Calculations on BaSrNiPtPb$_6$ (space group Amm2, orthorhombic) with SCAN (remark: doubtful: it includes the strain energy of another functional's geometry) yield an energy of mixing from BaSrPt2Pb6 and BaSrNi2Pb6 in the Amm2 structure of 0.167 meV/atom.